First-principles data

Compound  Space group  Method  Mixing energy relative to ScCuO2 and ScAgO2 in the R-3m structure [meV per atom]
monoclinic scandium copper silver oxide (Sc2CuAgO4)  P2/m, monoclinic  r²SCAN  16.61